First-principles data

IrNiCu4 (P4/mmm, #123)
functional: GGA-PBEsol
elastic stiffness constant C33: 219.6 GPa
elastic stiffness constant C44: 118.2 GPa
Poisson's ratio (Voigt–Reuss–Hill average): 0.346
longitudinal sound velocity v_l (polycrystalline): 5.014 km s⁻¹
transverse elastic wave velocity in the polycrystal: 2.432 km s⁻¹
Debye temperature Θ_D from the average sound velocity: 358.2 K

Rh4PdAl5 (P4/mmm)
functional: GGA-PBEsol
elastic stiffness constant C33: 265.2 GPa
elastic stiffness constant C44: 112.6 GPa
Poisson's ratio (Voigt–Reuss–Hill average): 0.296
longitudinal sound velocity v_l (polycrystalline): 6.362 km s⁻¹
transverse elastic wave velocity in the polycrystal: 3.424 km s⁻¹
Debye temperature Θ_D from the average sound velocity: 479.9 K

CuAu-ordered copper indium disulfide (P-4m2, #115)
functional: DFT-LDA
elastic stiffness constant C33: 106.2 GPa
elastic stiffness constant C44: 37.56 GPa
Poisson's ratio (Voigt–Reuss–Hill average): 0.347

Ti3Co2Al3 (P-62m)
functional: GGA-PBEsol
elastic stiffness constant C33: 219.7 GPa
elastic stiffness constant C44: 85.18 GPa
Poisson's ratio (Voigt–Reuss–Hill average): 0.271
longitudinal sound velocity v_l (polycrystalline): 7.142 km s⁻¹
transverse elastic wave velocity in the polycrystal: 4.002 km s⁻¹
Debye temperature Θ_D from the average sound velocity: 546.5 K